According to r²SCAN+rVV10, BaSrCdMoO6 [R-3] has a mass density of 6.31 g/cm³, a decomposition energy ΔE_d (compound minus competing phases) of 11 meV per atom and a cohesive energy (E_coh) of 5.41 eV per atom.

As measured, Ag3PO4 (P-43n) has a formation enthalpy of -990 kJ/mol, or -1.28 eV/atom (cubic, 298 K). According to DFT-r2SCAN, cubic Ag₃PO₄ has a formation energy of -1.2 eV per atom.